DFT results

Q: What does r²SCAN give for a substitutional Te dopant (TeC) in diamond (C) (charge -1, 1 unpaired electron, Te relaxed off the site)?
A: The distance from Te to C (the 5th to 6th nearest C among the neighbors of Te and of its starting site) is 2.17 Å, the stretching force constant between Te and C (the 5th to 6th nearest C among the neighbors of Te and of its starting site) is 8.0 eV/Å², the distance from Te to C (the 7th nearest C among the neighbors of Te and of its starting site) is 2.29 Å and the stretching force constant between Te and C (the 7th nearest C among the neighbors of Te and of its starting site) is 10.6 eV/Å².